{"compound": "monoclinic Mo6Fe3NiN2(100) surface", "space_group": "P2_1", "method": "r²SCAN", "surface energy [J/m²]": 2.9}